First-principles data

We ran AM05 on Ga4PNAs2 (space group Pm) (remark: doubtful: it includes the strain energy of another functional's geometry) and found that its Ga2NAs–Ga2PAs mixing energy (Pmc21 endmembers as reference) is 49.91 meV/atom.